Compound; Space group; Method; b-axis hole mass mh,b [m0]; Hole effective mass perpendicular to the bc plane [m0]; Effective mass of holes in the c direction [m0]
Bi4Sc2Sr3; C2/m; r2SCAN+rVV10; 0.88; 1.5; 2.6